DFT results

compound; symmetry; theory; result
CaCoN3; C2/m, monoclinic; r2SCAN; "minimum N–N interatomic distance 1.16 Å; shortest Co–N bond length 1.70 Å; shortest Ca–N bond length 2.39 Å"
NiAs-type TiAs; -; r2SCAN; shortest Ti–As bond length 2.60 Å
NiAs-type AlP; P63/mmc, hexagonal; r2SCAN; shortest Al–P bond length 2.52 Å
BaTiN2; P4/nmm; r2SCAN; "shortest Ti–N bond length 1.81 Å; shortest Ba–N bond length 2.83 Å"
AgAlCr4S8; F-43m; r2SCAN; "shortest Al–S bond length 2.30 Å; shortest Cr–S bond length 2.35 Å; shortest Ag–S bond length 2.43 Å"
BaSi7N10; Pc, monoclinic; r2SCAN; "shortest Si–N bond length 1.66 Å; shortest Ba–N bond length 2.88 Å"
Nd3GaO6; Cmc21; r2SCAN; "shortest Ga–O bond length 1.84 Å; shortest Nd–O bond length 2.30 Å"
NbSiO4; I41/amd; r2SCAN; "shortest Si–O bond length 1.62 Å; shortest Nb–O bond length 2.15 Å"
AgTaS3; Cmcm, orthorhombic; r2SCAN; "shortest Ag–S bond length 2.44 Å; shortest Ta–S bond length 2.53 Å"
sodalite-type Li4Be3(PO4)3Cl; -; r2SCAN; "shortest P–O bond length 1.54 Å; shortest Be–O bond length 1.62 Å; shortest Li–O bond length 1.97 Å; shortest Li–Cl bond length 2.42 Å"
Ba3YScS6; R-3c, rhombohedral; r²SCAN+rVV10; "shortest Sc–S bond length 2.59 Å; shortest Y–S bond length 2.76 Å; shortest Ba–S bond length 3.15 Å"
Sr2NiRhO6; I4/m, tetragonal; r²SCAN+U; "shortest Rh–O bond length 1.92 Å; shortest Ni–O bond length 2.01 Å; shortest Sr–O bond length 2.57 Å"
K2BiInI6; R3, rhombohedral; r²SCAN+rVV10; "shortest Bi–I bond length 3.08 Å; shortest In–I bond length 3.27 Å; shortest K–I bond length 3.49 Å"
CaZnO2; Pnma, orthorhombic; r2SCAN; "shortest Zn–O bond length 1.95 Å; shortest Ca–O bond length 2.39 Å"
Cs3Tb2Br9; R-3c, rhombohedral; r²SCAN+rVV10; "shortest Tb–Br bond length 2.71 Å; shortest Cs–Br bond length 3.81 Å"
MgNiPtO4; Imma, orthorhombic; r²SCAN+U; "shortest Mg–O bond length 1.96 Å; shortest Pt–O bond length 2.02 Å; shortest Ni–O bond length 2.05 Å"